{"formula": "two-dimensional α-type In2Se3 monolayer", "case": "at +1% biaxial strain, in a form with sixfold metals and the middle anion centred (AbCaB), on the polar form's lattice", "xc": "DFT-LDA", "remark": "not checked against measurements", "energy relative to the polar form [meV per 5-atom cell]": 83.46}
{"formula": "In2S3 monolayer (α-In2Se3 prototype)", "case": "at +1% biaxial strain, in a form with sixfold metals and the middle anion centred (AbCaB), on the polar form's lattice", "xc": "DFT (PBEsol)", "remark": "not checked against measurements", "energy relative to the polar form [meV per 5-atom cell]": 55.75}
{"formula": "Ga2S3 monolayer (α-In2Se3 prototype)", "case": "at -4% biaxial strain, in a form with sixfold metals and the middle anion moved along a lattice vector, on the polar form's lattice", "xc": "DFT (PBEsol)", "remark": "not checked against measurements", "energy relative to the polar form [meV per 5-atom cell]": 55.80}
{"formula": "Ga2Se3 monolayer (α-In2Se3 prototype)", "case": "at +2% biaxial strain, in a form with sixfold metals and the middle anion centred (AbCaB), on the polar form's lattice", "xc": "HSE06 on r2SCAN+rVV10 geometries", "remark": "not checked against measurements", "energy relative to the polar form [meV per 5-atom cell]": 611.65}